Computed values

According to HSE06, Fe7CoN2 (I4/mmm) has an E_f of -0.1 eV per atom.
At the HISS level, tetragonal TaVCu₆Zn₄ (I4/mmm) shows a DOS near EF (about ±0.4 eV) of 0.312 states/eV per atom and a maximum phonon frequency at Γ (simulation cell) of 270.3 cm-1.